Simulation summary

Crystal  Space group  System  Method  Remark  Result
niobium vanadium carbide Nb₄VC₅  R-3m, rhombohedral  under biaxial strain of +2% in the (11-20) plane  BLYP  -  DOS within ~0.2 eV of EF 0.447 states/eV per atom
iron cobalt boride FeCoB  Ima2, orthorhombic  -  DFT-PBEsol  doubtful  DOS within ~0.2 eV of EF 0.739 states/eV per atom
In₂GaNAs₂  P3m1, trigonal  -  DFT-PBEsol  -  DOS within ~0.2 eV of EF 0.184 states/eV per atom
TaNbCN  R3m, rhombohedral  -  DFT-PBE  -  DOS within ~0.2 eV of EF 0.295 states/eV per atom; average electron speed at the Fermi level 7.863 10⁵ m/s